Computed values

- CaB$_2$TiO$_6$ (#167), in the unit cell of CaB$_2$HfO$_6$: HSE06 theoretical direct gap E$_g$,dir 4.816 eV